{"formula": "BeZnCd2SeTe3", "sg": "Cm", "xc": "hybrid DFT (HSE06)", "ΔHf [eV/atom]": -0.57}
{"formula": "rhombohedral Cs4MgAsP", "sg": "R3m, No. 160", "xc": "DFT (r2SCAN)", "ΔHf [eV/atom]": -0.50}
{"formula": "orthorhombic Sr2ZnPBi", "sg": "Cmc2_1, No. 36", "xc": "hybrid DFT (HSE06)", "ΔHf [eV/atom]": -0.91}
{"formula": "tetragonal NdSbTe", "sg": "P4/nmm, No. 129", "xc": "DFT (PBEsol)", "ΔHf [eV/atom]": -1.19}
{"formula": "monoclinic MgWSe4", "sg": "P2/c, No. 13", "xc": "AM05", "ΔHf [eV/atom]": -0.41}
{"formula": "rhombohedral RhPt", "sg": "R-3m, No. 166", "xc": "WC", "remark": "doubtful: it includes the strain energy of another functional's geometry", "ΔHf [eV/atom]": -0.01}
{"formula": "Pb5STe4", "sg": "C2/m", "xc": "DFT (r2SCAN)", "ΔHf [eV/atom]": -0.53}
{"formula": "Cs2WOBr3Cl2", "sg": "Fmm2", "xc": "DFT (PBEsol)", "ΔHf [eV/atom]": -1.55}